Simulation summary

Crystal; Theory; Remark; Result
Ta(NH₃)I₅ on N-terminated ε-TaN(10-11); rev-vdW-DF2; some starts fell apart, so it may be short-lived; "smallest bond length between I of the adsorbate and Ta of the surface 2.87 Å; length of the longest Ta-I bond within the adsorbed species 3.10 Å; Ta-N bond length of the adsorbed species 2.23 Å"
SiBr₂I₂ adsorbed on the (10-12) facet of TaSi₂ with Si as the terminating layer; rev-vdW-DF2; -; "smallest bond length between I of the adsorbate and Ta of the surface 3.04 Å; smallest bond length between I of the adsorbate and Si of the surface 3.13 Å; length of the longest Br-Si bond within the adsorbed species 2.23 Å; length of the longest Si-I bond within the adsorbed species 2.55 Å"